Crystal; Symmetry; System; Functional; Remark; Result
interstitial H in amorphous In-Ga-Zn oxide (In:Ga:Zn = 2:3:1); -; Fermi level at the conduction band minimum, against ½H2; DD-PBE0; "a learned potential made the glass; not checked against measurements; some of its traps are shallow in r2SCAN, and may ionise in a larger cell"; formation energy spread (1σ) over sites at charge -1 0.47 eV
InGaZnO4 in the amorphous state; -; "Zn atom (bonded to 5 O; 3.80 Å from the defect) at an O vacancy holding one H (charge -1; as H on metal; the missing O was bonded to 1 In and 3 Ga; nearest metals Ga at 2.0 Å, Ga at 2.2 Å, Ga at 2.5 Å, In at 2.5 Å and In at 2.9 Å)"; r²SCAN; "not checked against measurements; a learned potential made the glass; metals trap two of the electrons, and in HSE06 such forms are almost never as stable as charge +1; without the cell's charged background, about 0.2 eV higher per unit of positive charge; with the core hole its sign may differ"; "initial-state ΔBE(Zn 1s) vs. the Zn mean in the defect-free film -0.25 eV; initial-state ΔBE(Zn 1s) vs. the same atom without the defect -0.05 eV"
0.25 ML O(hcp)/Ru(0001) in the (2×2) phase; -; reaction MoO2Cl2 → MoOCl2* + O*, surface cell area 1.01 nm²; r²SCAN+rVV10; -; "Mo–O separation at the saddle point for the bond that breaks 2.69 Å; TS imaginary frequency (lower bound) 42 cm-1"
fifth transition state in the aqueous cleavage of the Si-Ge bond of SiF3-GeH3 (a cluster model of SiGe) by OH⁻; -; "3 further explicit waters, etchant at 1 mol/L, associative path; at this point: H transfer"; ωB97M-V/SMD//B3LYP-D4; -; "intrinsic atomic orbital (IAO) charge on the Si center 2.02 e; IAO atomic charge on the departing Ge atom -0.18 e"
silicon carbodiimide nitride; Aea2; B_i center, μ_B − μ_B(elemental) = -2.75 eV; r²SCAN with HSE06 band edges; "a lower state may be missing; the host itself is unstable; the chemical potentials are unsure; an unsure finite-size correction; not checked against measurements"; "formation energy at the VBM for charge state +3 0.64 eV; formation energy at the VBM for charge state -3 18.04 eV"
gaseous Mo(dmae); -; name: (2-dimethylaminoethoxo)molybdenum; ωB97M-V//ωB97X-D3(BJ); a ground state's spin is unsure; ΔE for anion relaxation from the neutral geometry to a rearranged structure -0.21 eV
(111)-oriented SrTiO3/SrZrO3 perovskite superlattice; -; alternating layers 1 and 3 cation planes thick, mechanically free; DFT-LDA; not checked against measurements; excess energy over a mechanical mixture of 0.25 perovskite SrTiO3 and 0.75 perovskite SrZrO3 61.1 meV per formula unit
SiCl2CH3 on the Si-terminated (111) surface of C54-phase TiSi2; -; -; rev-vdW-DF2; -; "Bader net charge Q_ads -0.41 e; work function change upon adsorption at one adsorbate per 1.36 nm² 0.36 eV; wavenumber of the stiffest harmonic adsorbate mode 3026 cm-1"